compound, space group, case, theory, remark, result
monoclinic ordered Hf0.75Zr0.25S1.5Se0.5, Pm, +4.5% biaxial strain in the (001) plane, PBE+D3(BJ), -, cell length a 6.582 Å; unit-cell parameter b 3.805 Å; unit-cell edge length c 11.45 Å; crystal density 5.658 g/cm3; average nearest-neighbor distance 2.595 Å; d_min(Zr–first shell) 2.576 Å
MgHg5S6, P3m1, -, DFT (PBEsol), -, mean atomic volume 25 Å3/atom
FeNi, Pm-3m, -, DFT-LDA, doubtful, average v_F 2.280 10⁵ m/s
tetragonal ordered Zn0.5Hg0.5Te, P-4m2, +1.5% biaxial strain in the (001) plane, PET-MAD-S 1.6 (machine-learned potential), -, mean atomic volume 32 Å3/atom